Computed values

At the PET-MAD-S 1.6 (machine-learned potential) level, CuGaSSe [Cc] (-1.2% biaxial strain in the (100) plane) shows a cell volume per atom of 19.9 Å3/atom.

At the r2SCAN meta-GGA level, Zr₂MoN₃ [No. 139] shows an average DOS within approximately ±0.4 eV of the Fermi level of 0.418 states/eV per atom.